HSE06 on r2SCAN geometries gives an O atom (bonded to 1 In, 1 Ga and 1 Zn; to 1 In, 1 Ga and 2 Zn without the defect; 2.59 Å from the defect) at an O vacancy (charge +2; the missing O was bonded to 3 In and 1 Zn; nearest metals In at 2.2 Å, In at 2.4 Å, In at 2.8 Å, In at 3.3 Å and Zn at 3.5 Å) in amorphous InGaZnO4 of low density (5.53 g/cm³) (remark: such values missed their lab check; a learned potential made the glass; includes a lasting rearrangement of the glass) a ¹⁷O C_Q of 4.66 MHz.

RPA+rSE@PBEsol//r2SCAN+rVV10 gives SiH4 adsorbed on the α-cristobalite SiO2 (101) surface with 2.4 OSiMe3 nm⁻² and 2.4 OH nm⁻² (coverage 0.61 per nm², intact) (remark: not checked against measurements; one of several forms of this termination) an E_ads (negative for stable adsorption) of -0.27 eV.